Computed values

Ba$_{5}$SrO$_{6}$ (C2/m, #12) by G0W0 with the Bethe-Salpeter equation (from r2SCAN) → calculated optical gap by G0W0 and the Bethe-Salpeter equation 3.63 eV, energy of the lowest direct exciton by G0W0 and the Bethe-Salpeter equation 3.63 eV, calculated binding energy of the exciton that the optical gap counts 0.38 eV
Ag2ZnGeS4 (Pmn21) by HSE → volume 21.8 Å³ per atom
Bi$_{3}$SbS$_{6}$ (P2$_{1}$/m, #11) by DD-r2SCANH with spin-orbit coupling → excess of the least direct gap over the band gap by DD-r2SCANH 0.05 eV
Pt7In3 (C2/m) by r²SCAN → magnetic moment 0.00 μB per atom